{"compound": "Ca2Rh2In7Sn", "space_group": "P1", "system": "close dopant pair", "method": "HSE12s", "remark": "doubtful: it includes the strain energy of another functional's geometry", "E(pair) − E(isolated defects) [eV]": 0.265}
{"compound": "Ta4CrMo5C4N6", "space_group": "P3m1", "system": "close pair", "method": "HSE06 hybrid DFT", "remark": "doubtful: it includes the strain energy of another functional's geometry", "E(pair) − E(isolated defects) [eV]": -1.728}
{"compound": "V7PbAl4C4", "space_group": "P-6m2", "system": "middle pair", "method": "PET-OMAD-S (machine-learned potential)", "E(pair) − E(isolated defects) [eV]": 0.181}
{"compound": "Zr2Sn4S5ClSe6", "space_group": "Cm", "system": "long dopant–dopant distance", "method": "r²SCAN+D3(BJ)", "E(pair) − E(isolated defects) [eV]": 0.142}
{"compound": "Sr2Cu7AgAs4", "space_group": "Pm", "system": "middle pair", "method": "HSE06 hybrid DFT", "remark": "doubtful: it includes the strain energy of another functional's geometry", "E(pair) − E(isolated defects) [eV]": -0.052}
{"compound": "Sc7TaAg4Zn4", "space_group": "I4/mmm", "system": "close dopant pair", "method": "BEEF-vdW", "remark": "doubtful: it includes the strain energy of another functional's geometry", "E(pair) − E(isolated defects) [eV]": -0.320}
{"compound": "Ru5PdGa5Pb", "space_group": "C2", "system": "close dopant pair", "method": "HSEsol", "remark": "doubtful: it includes the strain energy of another functional's geometry", "E(pair) − E(isolated defects) [eV]": -0.003}
{"compound": "Hf4W2Al5Sn", "space_group": "P2/m", "system": "long dopant–dopant distance", "method": "HSE06 hybrid DFT", "remark": "doubtful: it includes the strain energy of another functional's geometry", "E(pair) − E(isolated defects) [eV]": 0.154}
{"compound": "Ru4Al7Sb", "space_group": "P1", "system": "middle pair", "method": "DFT (PBEsol)", "remark": "doubtful: the cells may differ in a second way, such as a distortion that only some of them made, so their differences needn't come from the stated change", "E(pair) − E(isolated defects) [eV]": -0.564}
{"compound": "Ga7HgP4As4", "space_group": "P1", "system": "middle pair", "method": "DFT-LDA", "remark": "doubtful: it includes the strain energy of another functional's geometry", "E(pair) − E(isolated defects) [eV]": 0.034}
{"compound": "Ca2Au4SO7", "space_group": "P1", "system": "middle pair", "method": "r²SCAN+rVV10", "E(pair) − E(isolated defects) [eV]": -0.106}
{"compound": "Hf2Nb16C15", "space_group": "C2/m", "system": "middle pair", "method": "HSE12", "remark": "doubtful: it includes the strain energy of another functional's geometry", "E(pair) − E(isolated defects) [eV]": 0.038}